| Compound | Space group | System | Theory | net magnetic moment μ [μ_B/atom] |
|---|---|---|---|---|
| Mn3Se4 | P63/m | spins alternating (0001) planes | HSE06 hybrid DFT | 0.00 |